Calculated properties

| Formula | Case | Method | Remark | O K-edge absorption onset shift relative to the same atom without the defect [eV] | O K-edge XANES centroid shift (same atom, with defect minus without) [eV] |
|---|---|---|---|---|---|
| amorphous In-Zn oxide (In:Zn = 2:1) | O atom (neighbours In at 2.08 Å (which has 5 O), In at 2.18 Å (5 O), In at 2.24 Å (6 O), In at 2.53 Å (6 O); 1.98 Å from the defect) at an O vacancy (charge +2; the missing O was bonded to 3 In; nearest metals In at 2.0 Å, In at 2.0 Å, In at 2.2 Å, In at 3.4 Å and In at 3.4 Å) | r2SCAN with half a core hole | such values missed their lab check; a learned potential made the glass | 0.07 | -0.45 |
| amorphous InGaZnO4 (cooled at 270 K/ps) | O atom (of a hydroxyl; neighbours In at 2.16 Å (which has 6 O), In at 2.25 Å (6 O), Zn at 2.26 Å (5 O), Zn at 2.45 Å (5 O); H at 0.969 Å; 0.97 Å from the defect) at interstitial H (charge +1; as a hydroxyl; nearest metals In at 2.5 Å, Zn at 2.5 Å, Zn at 2.7 Å, Zn at 2.7 Å and In at 2.7 Å) | LAK with a full core hole on r2SCAN geometries | such values missed their lab check; a learned potential made the glass | 2.17 | 0.91 |
| amorphous Ga-Zn oxide (Ga:Zn = 5:1) | O atom (neighbours Ga at 1.89 Å (which has 4 O), Ga at 1.93 Å (4 O), Ga at 2.07 Å (4 O); 3.15 Å from the defect) at an O vacancy (charge +2; the missing O was bonded to 2 Ga and 2 Zn; nearest metals Ga at 2.2 Å, Ga at 2.4 Å, Zn at 2.5 Å, Zn at 2.8 Å and Ga at 3.4 Å) | r2SCAN with half a core hole | such values missed their lab check; a learned potential made the glass | -0.04 | 0.16 |
| non-crystalline In-Ga oxide of metal composition In:Ga = 1:2 | O atom (of a hydroxyl; neighbours Ga at 1.90 Å (which has 4 O), Ga at 1.94 Å (4 O); H at 0.979 Å; 0.98 Å from the defect) at interstitial H (charge +1; as a hydroxyl; nearest metals Ga at 2.4 Å, Ga at 2.4 Å, Ga at 3.0 Å, Ga at 3.1 Å and In at 3.4 Å) | r2SCAN with a full core hole | such values missed their lab check; a learned potential made the glass | 2.78 | 0.86 |
| non-crystalline Ga-Zn oxide of metal composition Ga:Zn = 2:1 | O atom (of a hydroxyl; neighbours Ga at 1.91 Å (which has 5 O), Zn at 1.94 Å (4 O); H at 0.975 Å; 0.97 Å from the defect) at interstitial H (charge +1; as a hydroxyl; nearest metals Zn at 2.3 Å, Ga at 2.4 Å, Ga at 2.9 Å, Zn at 3.0 Å and Ga at 3.1 Å) | r2SCAN with half a core hole | such values missed their lab check; a learned potential made the glass; includes a lasting rearrangement of the glass | 2.07 | 1.24 |
| In-Ga-Zn oxide (amorphous, 2:1:3 metal atomic ratio) | O atom (neighbours Zn at 1.83 Å (which has 3 O), Zn at 1.96 Å (4 O), Zn at 2.02 Å (4 O), In at 2.40 Å (6 O); 2.82 Å from the defect) at an O vacancy (charge +2; the missing O was bonded to 1 Ga and 3 Zn; nearest metals Zn at 2.2 Å, Ga at 2.2 Å, Zn at 2.2 Å, Zn at 2.6 Å and Ga at 3.2 Å) | r2SCAN with a full core hole | such values missed their lab check; a learned potential made the glass; includes a lasting rearrangement of the glass | 0.00 | 0.07 |
| amorphous In-Zn oxide (In:Zn = 5:1) | O atom (neighbours In at 2.08 Å (which has 5 O), In at 2.12 Å (5 O), In at 2.15 Å (6 O); 3.88 Å from the defect) at an O vacancy (charge 0; the missing O was bonded to 3 In; nearest metals In at 1.6 Å, In at 1.7 Å, In at 2.0 Å and In at 3.8 Å) | r2SCAN with half a core hole | such values missed their lab check; a learned potential made the glass | -0.34 | 0.38 |
| am-Ga$_{2}$O$_{3}$ | O atom (neighbours Ga at 1.88 Å (which has 4 O), Ga at 1.90 Å (4 O), Ga at 1.94 Å (4 O); 2.56 Å from the defect) at an O vacancy (charge 0; the missing O was bonded to 3 Ga; nearest metals Ga at 1.4 Å, Ga at 1.8 Å, Ga at 2.2 Å, Ga at 2.8 Å and Ga at 3.0 Å) | r2SCAN with half a core hole | such values missed their lab check; a learned potential made the glass | -0.39 | -0.24 |